Simulation summary

According to GFN1-xTB (tight binding), SnSi₅C₆ (Cm) has an incompressibility of 195 GPa.
According to EAM (force field), FePtNi₂ (Cmmm) has an incompressibility of 195 GPa.